Computed values

We ran HSE06+BSE on AlB<sub>2</sub>N<sub>3</sub> (space group I-4m2, No. 119) (+1% biaxial strain parallel to (001), zero out-of-plane strain) and found that its binding energy of the lowest direct exciton is 0.333 eV and its refractive index at 589 nm with excitons is 2.188.
We ran HSE06+BSE on BaZrSb<sub>2</sub>O<sub>8</sub> (space group P-3m1, No. 164) and found that its binding energy of the lowest direct exciton is 1.046 eV, its energy of the lowest bright exciton is 3.458 eV and its refractive index at 589 nm with excitons is 1.973.
When InPS4 (space group I-4) (+1.5% uniaxial strain along [001]) is calculated with HSE06+BSE, the binding energy of the lowest direct exciton is 0.388 eV and the refractive index at 589 nm with excitons is 2.578. Experiment gives unstrained InPS4 (I-4) a refractive index of 2.3495 (at 643.8 nm, in the basal plane).
When NaLiSeO<sub>4</sub> (space group I-4, No. 82) is calculated with HSE06+BSE, the binding energy of the lowest direct exciton is 3.007 eV, the energy of the lowest bright exciton is 4.857 eV and the refractive index at 589 nm with excitons is 1.621.
We ran HSE06+BSE on monoclinic KO<sub>3</sub>Cl (space group P2<sub>1</sub>/m, No. 11) and found that its binding energy of the lowest direct exciton is 3.556 eV, its energy of the lowest bright exciton is 4.582 eV and its refractive index at 589 nm with excitons is 1.620. Measurements on it find a refractive index of 1.409 (monoclinic, at 589 nm, lower of two listed indices).
When Sr2Ag2AsPO8 (space group Amm2) (-2% uniaxial strain along [010]) is calculated with HSE06+BSE, the binding energy of the lowest direct exciton is 0.859 eV and the refractive index at 589 nm with excitons is 1.870.
When barium aluminum tantalate (space group Fm-3m, No. 225) is calculated with G0W0+BSE, the binding energy of the lowest direct exciton is 0.763 eV and the refractive index at 589 nm with excitons is 2.185.
When Sr<sub>2</sub>HfO<sub>3</sub>F<sub>2</sub> (space group P4/nmm, No. 129) is calculated with HSE06+BSE, the binding energy of the lowest direct exciton is 0.806 eV and the refractive index at 589 nm with excitons is 1.785.
We ran HSE06+BSE on MgTeO<sub>4</sub> (space group I-4, No. 82) and found that its binding energy of the lowest direct exciton is 2.930 eV and its energy of the lowest bright exciton is 2.999 eV.
When MgTiO3 (space group C2/m) (on the lattice of MgSiO3) is calculated with G0W0+BSE, the binding energy of the lowest direct exciton is 1.484 eV, the energy of the lowest bright exciton is 4.965 eV and the refractive index at 589 nm with excitons is 1.951. Experiment gives unstrained MgTiO3 (geikielite (hexagonal), R-3) a refractive index of 2.19 (mean index).
When lithium oxide (space group P4<sub>2</sub>/mnm, No. 136) (+2% biaxial strain parallel to (001)) is calculated with HSE06+BSE, the binding energy of the lowest direct exciton is 0.697 eV, the energy of the lowest bright exciton is 4.180 eV and the refractive index at 589 nm with excitons is 1.886. In the lab, unstrained Li2O (cubic, Fm-3m) shows a refractive index of 1.644 (at 589 nm, 298 K).
When ZrW2O8 (space group P-3m1) is calculated with HSE06+BSE, the binding energy of the lowest direct exciton is 1.411 eV, the energy of the lowest bright exciton is 3.812 eV and the refractive index at 589 nm with excitons is 1.990.
We ran HSE06+BSE on potassium hexafluoroarsenate (space group R-3, No. 148) and found that its binding energy of the lowest direct exciton is 3.621 eV, its energy of the lowest bright exciton is 5.753 eV and its refractive index at 589 nm with excitons is 1.477.
When CuCOBr (space group Pmn21) is calculated with HSE06+BSE, the binding energy of the lowest direct exciton is 2.232 eV and the energy of the lowest bright exciton is 1.754 eV.
When potassium tantalate (space group R-3, No. 148) is calculated with HSE06+BSE, the binding energy of the lowest direct exciton is 1.479 eV, the energy of the lowest bright exciton is 4.868 eV and the refractive index at 589 nm with excitons is 1.978. When KTaO3 (phase not stated) is measured, the refractive index is 2.24 (paraelectric cubic phase).
When NaBrF2 (space group P63/mmc) (at 8 GPa) is calculated with G0W0+BSE, the binding energy of the lowest direct exciton is 1.911 eV and the refractive index at 589 nm with excitons is 1.597.